Computed values

Task: estimate the DFT-PBE result for a neutral Cr vacancy in MoCr2Si6 (C222) (36-atom cell, from the pure elements) (remark: doubtful: it includes the strain energy of another functional's geometry).
Answer: formation energy E_f 2.7 eV